The (11-20) surface of MgPb4S2Se3 (space group R3m) (6.2 Å film) was studied in r2SCAN+rVV10 (remark: doubtful: the cells may differ in a second way, such as a distortion that only some of them made, so their differences needn't come from the stated change), where its surface energy equals 0.65 J/m². Sc₃TaNb₂C₆ (010) (space group C2/m) (14.3 Å film) was studied in PBEsol, where its surface energy equals 3.23 J/m². Within HSE12s, Ti3Ni (space group Cmcm) is found to have a computed band gap of 0.00 eV. Within MS-PBEl, TiNbSi₄ (001) (space group C2/m) (14.3 Å film) (remark: doubtful: it includes the strain energy of another functional's geometry) is found to have a surface energy of 1.57 J/m². Within PBEsol+DMFT, Fe₃Al₅ (110) (space group P4/mmm) (6.2 Å film) is found to have a computed band gap of 0.00 eV. The (001) surface of La3Co (space group Pnma) (16.2 Å film) was studied in vdW-DF2, where its density of states within about 0.2 eV of the Fermi level equals 1.262 states/eV per atom. Within PET-OMat-S (machine-learned potential), RhCo₃ (space group Pm3̄m) is found to have a bulk modulus of 119 GPa. Pb₄S₃Se (010) (space group Pmmn) (9.0 Å film) was studied in HSE06, where its electron affinity equals 3.32 eV. Within MACE-MPA-0 (machine-learned potential), PdCuSn₂ (space group P3̄m1) is found to have a bulk modulus of 81 GPa. Ge4Se5O3 (space group P1) was studied in PBE0-1/3, where its computed band gap equals 3.86 eV. Within PBEsol, Hf_Ta in TaCo₂ (space group Fd3̄m) (1 in 8) (remark: doubtful) is found to have a net spin moment of the cell of 5.389 μB. A neutral Sb vacancy (next to 3 Al and 1 Ga) in Ga4Al3Sb7 (space group R3) (28-atom cell, from the pure elements) was studied in PET-MAD-S 1.6 (machine-learned potential), where its formation energy equals 3.62 eV.